Simulation summary

SnI2 in P42/mmc by r2SCAN+rVV10 -> mass per unit volume 4.90 g cm⁻³, energy above the convex hull of competing phases 32 meV atom⁻¹, crystal binding energy relative to isolated atoms 2.62 eV per atom [expt.: SnI2 (C2/m): density = 5.28 g/cm³ (298 K), cohesive energy = 2.27 eV per atom (heats of formation)]
Al2Li3Nb3O12 in R-3 by r²SCAN -> mass per unit volume 4.74 g cm⁻³, energy above the convex hull of competing phases 74 meV atom⁻¹, crystal binding energy relative to isolated atoms 6.12 eV per atom
ZrMoP in P-62m by r²SCAN -> mass per unit volume 7.57 g cm⁻³, energy above the convex hull of competing phases -35 meV atom⁻¹, crystal binding energy relative to isolated atoms 5.98 eV per atom, total density of states (TDOS) at EF 0.38 per eV per atom
LiInP2O7 (lithium indium diphosphate) in P2_1 by r²SCAN -> mass per unit volume 3.53 g cm⁻³, energy above the convex hull of competing phases -23 meV atom⁻¹, crystal binding energy relative to isolated atoms 5.15 eV per atom [expt.: density = 3.58 g/cm³ (monoclinic, calculated from lattice parameters)]
H6SSi3 in P1 by r2SCAN+rVV10 -> mass per unit volume 1.33 g cm⁻³, energy above the convex hull of competing phases 51 meV atom⁻¹, crystal binding energy relative to isolated atoms 3.22 eV per atom
Rb3Pd2CuTe2 in C2/m by r²SCAN -> mass per unit volume 5.43 g cm⁻³, energy above the convex hull of competing phases 145 meV atom⁻¹, crystal binding energy relative to isolated atoms 3.00 eV per atom
CuSe2 in Pnnm by r²SCAN -> mass per unit volume 6.27 g cm⁻³, crystal binding energy relative to isolated atoms 3.12 eV per atom, total density of states (TDOS) at EF 0.47 per eV per atom
K2GeO3 (potassium metagermanate) in Cmc2_1 by r2SCAN+rVV10 -> mass per unit volume 3.09 g cm⁻³, crystal binding energy relative to isolated atoms 4.36 eV per atom [expt.: K2GeO3 (phase not stated): density = 3.4 g/cm³ (294.65 K)]
AlCoLi2O4 in R-3m by r2SCAN+U -> mass per unit volume 4.26 g cm⁻³, energy above the convex hull of competing phases 4 meV atom⁻¹
PbPd2Rb2Sn in Pm by GGA-PBEsol -> mass per unit volume 6.24 g cm⁻³, total density of states (TDOS) at EF 0.24 per eV per atom
NaPd2Si2 in I4/mmm by r²SCAN -> mass per unit volume 5.75 g cm⁻³, energy above the convex hull of competing phases 23 meV atom⁻¹, crystal binding energy relative to isolated atoms 4.22 eV per atom, total density of states (TDOS) at EF 0.38 per eV per atom
Rb3Au3As2 in R-3m by r²SCAN -> mass per unit volume 6.81 g cm⁻³, crystal binding energy relative to isolated atoms 2.86 eV per atom
BaCdLi4 in P-3m1 by r2SCAN+rVV10 -> mass per unit volume 2.70 g cm⁻³, energy above the convex hull of competing phases 35 meV atom⁻¹, crystal binding energy relative to isolated atoms 1.75 eV per atom, total density of states (TDOS) at EF 0.66 per eV per atom
Ba2ClRbSi2 in Cmmm by GGA-PBEsol -> mass per unit volume 3.81 g cm⁻³, total density of states (TDOS) at EF 0.17 per eV per atom
NaLiGa2S4 in I-4 by r²SCAN -> mass per unit volume 2.86 g cm⁻³, energy above the convex hull of competing phases 20 meV atom⁻¹, crystal binding energy relative to isolated atoms 3.66 eV per atom
Ge2LiN3 in Cmc2_1 by r²SCAN -> mass per unit volume 4.90 g cm⁻³, energy above the convex hull of competing phases 39 meV atom⁻¹, crystal binding energy relative to isolated atoms 4.36 eV per atom